1. trigonal Co₅Al₃ (space group P3m1, no. 156), on the lattice of Cu5Al3: EAM (force field) elastic tensor component C44 36.44 GPa, ν (Hill average) 0.323, longitudinal wave velocity of the polycrystalline aggregate 4.977 km s⁻¹, shear sound speed (polycrystalline) 2.546 km s⁻¹, Debye temperature (elastic) 354.3 K
2. rhombohedral Li₂PdBr₆ (space group R3̄, no. 148): PET-OMat-S+D3(BJ) (machine-learned potential) elastic tensor component C44 5.91 GPa, ν (Hill average) 0.267
3. Rh8Au (space group I4/mmm): GFN1-xTB (tight binding) elastic tensor component C44 54.53 GPa, ν (Hill average) 0.359, longitudinal wave velocity of the polycrystalline aggregate 4.478 km s⁻¹, shear sound speed (polycrystalline) 2.101 km s⁻¹, Debye temperature (elastic) 287.7 K
4. rhombohedral Al₄BN₄Sb (space group R3m, no. 160): MACE-MPA-0 (machine-learned potential) elastic tensor component C44 1.09 GPa, ν (Hill average) 0.409